Q: What does GGA-PBEsol give for the (11-20) surface of Ga3AsSb2 (P3m1) (6.3 Å film)?
A: The mean distance to the nearest neighbour is 2.549 Å, the distance between the film's outermost nuclei is 4.902 Å and the shortest distance between two atoms is 2.433 Å.

Q: What does GGA-PBEsol give for the (001) surface of face-centered cubic Ir (21.1 Å film)?
A: The mean distance to the nearest neighbour is 2.681 Å, the distance between the film's outermost nuclei is 18.99 Å and the shortest distance between two atoms is 2.638 Å.

Task: estimate the DFT-LDA result for the (010) surface of monoclinic ZrHfO4 (Pc) (5.0 Å film).
Answer: mean distance to the nearest neighbour 1.990 Å, distance between the film's outermost nuclei 4.148 Å and shortest distance between two atoms 1.941 Å

Task: estimate the GGA-PBEsol result for a (010) film of RbCs (about 13 Å thick (on the ordered crystal's own axes), with Na for the outermost Cs).
Answer: mean distance to the nearest neighbour 4.457 Å, height between the outermost atoms 7.948 Å and distance from a replaced site to the nearest atom of the rest of the film 4.266 Å

Q: What does GGA-PBEsol give for the (001) surface of wulfenite (MoPbO4) (I4_1/a) (12.0 Å film)?
A: The mean distance to the nearest neighbour is 1.895 Å, the distance between the film's outermost nuclei is 10.72 Å and the shortest distance between two atoms is 1.736 Å.

Q: What does PBE+D3(BJ) give for a sheet of monoclinic VZrHfTe6 (Cm) (2 layers)?
A: The mean distance to the nearest neighbour is 2.798 Å, the height between the outermost atoms is 10.32 Å and the mean spacing of the layers is 6.595 Å.

Q: What does GGA-PBEsol give for the (110) surface of monoclinic MoGeSi (C2/m) (12.0 Å film)?
A: The mean distance to the nearest neighbour is 2.562 Å, the distance between the film's outermost nuclei is 10.94 Å and the shortest distance between two atoms is 2.508 Å.

Task: estimate the GGA-PBEsol result for the (010) surface of orthorhombic ScCu (Cmcm) (4.9 Å film).
Answer: mean distance to the nearest neighbour 2.630 Å, distance between the film's outermost nuclei 2.610 Å and shortest distance between two atoms 2.630 Å

Task: estimate the PBE+D3(BJ) result for a sheet of 2H-TaS2 (P63/mmc) (3 layers).
Answer: mean distance to the nearest neighbour 2.469 Å, height between the outermost atoms 14.91 Å and mean spacing of the layers 5.880 Å

Q: What does GGA-PBE give for the (001) surface of orthorhombic FeS (Pnma) (5.6 Å film) (remark: doubtful)?
A: The mean distance to the nearest neighbour is 2.220 Å, the distance between the film's outermost nuclei is 4.599 Å and the shortest distance between two atoms is 2.165 Å.

Q: What does PBE+D3(BJ) give for a sheet of rhombohedral Bi2Te2S (R-3m) (3 layers)?
A: The mean distance to the nearest neighbour is 3.006 Å, the height between the outermost atoms is 26.62 Å and the mean spacing of the layers is 9.795 Å.

Task: estimate the r²SCAN result for the (110) surface of chalcopyrite InAgS2 (I-42d) (4.2 Å film).
Answer: mean distance to the nearest neighbour 2.419 Å, distance between the film's outermost nuclei 3.027 Å and shortest distance between two atoms 2.409 Å

Task: estimate the GGA-PBE result for the (100) surface of TaW (Cmmm) (4.9 Å film).
Answer: mean distance to the nearest neighbour 2.664 Å, distance between the film's outermost nuclei 2.900 Å and shortest distance between two atoms 2.639 Å

Task: estimate the GGA-PBE result for the (11-20) surface of rhombohedral ZnHgSeTe (R3m) (4.4 Å film).
Answer: mean distance to the nearest neighbour 2.533 Å, distance between the film's outermost nuclei 3.077 Å and shortest distance between two atoms 2.404 Å

Task: estimate the GGA-PBEsol result for the (100) surface of monoclinic ReMo4 (C2/m) (6.4 Å film).
Answer: mean distance to the nearest neighbour 2.576 Å, distance between the film's outermost nuclei 4.793 Å and shortest distance between two atoms 2.536 Å

Q: What does GGA-PBEsol give for the (100) surface of orthorhombic ZrHfSi2 (Pmn2_1) (7.5 Å film)?
A: The mean distance to the nearest neighbour is 2.533 Å, the distance between the film's outermost nuclei is 5.776 Å and the shortest distance between two atoms is 2.396 Å.

Task: estimate the GGA-PBE result for the (010) surface of orthorhombic AlRbO2 (Pna2_1) (4.0 Å film).
Answer: mean distance to the nearest neighbour 1.974 Å, distance between the film's outermost nuclei 3.279 Å and shortest distance between two atoms 1.675 Å

Q: What does GGA-PBE give for the (001) surface of rock-salt YSb (Fm-3m) (9.3 Å film)?
A: The mean distance to the nearest neighbour is 3.049 Å, the distance between the film's outermost nuclei is 6.397 Å and the shortest distance between two atoms is 2.991 Å.

Q: What does GGA-PBEsol give for the (111) surface of cubic AuCo3 (Pm-3m) (8.4 Å film)?
A: The mean distance to the nearest neighbour is 2.444 Å, the distance between the film's outermost nuclei is 6.586 Å and the shortest distance between two atoms is 2.382 Å.

Q: What does PBE+D3(BJ) give for a sheet of InGaS2 (P-3m1) (2 layers)?
A: The mean distance to the nearest neighbour is 2.446 Å, the height between the outermost atoms is 12.87 Å and the mean spacing of the layers is 8.033 Å.

Task: estimate the GGA-PBE result for the (010) surface of monoclinic Al2PAs (Cm) (11.9 Å film).
Answer: mean distance to the nearest neighbour 2.387 Å, distance between the film's outermost nuclei 10.55 Å and shortest distance between two atoms 2.333 Å

Task: estimate the PBE+D3(BJ) result for a sheet of monoclinic BiSb3Te6 (Cm) (3 layers).
Answer: mean distance to the nearest neighbour 3.029 Å, height between the outermost atoms 27.58 Å and mean spacing of the layers 10.07 Å

Task: estimate the GGA-PBEsol result for the (100) surface of orthorhombic CuAu (Pmmn) (8.4 Å film).
Answer: mean distance to the nearest neighbour 2.550 Å, distance between the film's outermost nuclei 7.018 Å and shortest distance between two atoms 2.481 Å

Q: What does GGA-PBEsol give for the (010) surface of monoclinic Ge2SiN4 (P2_1/m) (7.6 Å film)?
A: The mean distance to the nearest neighbour is 1.752 Å, the distance between the film's outermost nuclei is 6.707 Å and the shortest distance between two atoms is 1.629 Å.